| Compound | Symmetry | System | experiment | Theory | Result |
|---|---|---|---|---|---|
| Y2B4O8(C2O4) | P-1 | - | - | hybrid DFT (HSE06) | computed smallest direct gap 5.08 eV |
| RbSnCl3 | Pnma | NM calculation | - | DFT (r2SCAN) | computed smallest direct gap 4.04 eV |
| MgS2O6 | P21/c | - | - | hybrid DFT (HSE06) | computed smallest direct gap 7.42 eV |
| TlInSe2 | Cmc21 | - | TlInSe2 (TlSe type, I4/mcm): smallest direct gap 1.36 eV (single crystal, forbidden direct transition, extrapolated to zero pressure, optical absorption) | rev-vdW-DF2 | computed smallest direct gap 1.09 eV |
| CaBe5N4 | I-4 | - | - | DFT (PBE) | computed smallest direct gap 3.26 eV |
| BaCdOTe | P63mc | - | - | HSEsol | computed smallest direct gap 2.50 eV; computed band gap including spin-orbit coupling 2.21 eV; volumetric mass density 5.98 g/cm³; E_compound − E_competing phases -50 meV/atom |
| CsAlGeO4 | P31c | - | - | DFT (PBE) | computed smallest direct gap 3.78 eV |
| Lu2HgF8 | Cmcm | - | - | hybrid DFT (HSE06) | computed smallest direct gap 5.99 eV; computed band gap including spin-orbit coupling 5.23 eV; volumetric mass density 6.35 g/cm³; E_compound − E_competing phases 37 meV/atom |